AlInSb$_2$ (space group No. 156), biaxial ε$_∥$ = -0.75%, (0001) plane / PET-OMat-S (machine-learned potential) / κ$_l$,avg (300 K): 11.51 W m-1 K-1 / phonon thermal conductivity κ$_{ph}$ in the plane normal to c at 300 K: 12.49 W m-1 K-1 / c-axis lattice thermal conductivity at 300 K: 9.570 W m-1 K-1 / direction-averaged lattice contribution to the thermal conductivity at 300 K with every element isotopically pure: 11.60 W m-1 K-1